DFT results

Si, Ge at a substitutional site paired with a native Si interstitial, charge +1, spin 1/2, about Cs symmetry, nucleus: Si with 4 Si at 2.35 to 2.46 Å and 1 Ge at 2.43 Å, 2.42 Å from the atom with the most spin | HSE (remark: this charge is never the stable one) | Voronoi spin population of the atom 0.040 electrons | N_s↑ − N_s↓ in the atom's PAW sphere 0.005 electrons | local p-channel spin population (PAW-sphere projection) 0.008 electrons | d-projected spin magnetization within the atom's PAW sphere 0.003 electrons